Simulation summary

Crystal; Symmetry; Functional; Reflectivity (450 nm) [%]; Reflectivity (550 nm) [%]; Reflectivity (633 nm) [%]; Reflectivity (650 nm) [%]
Ti3NbZn2; P4/mmm, no. 123; r2SCAN meta-GGA; 53; 55; 54; 53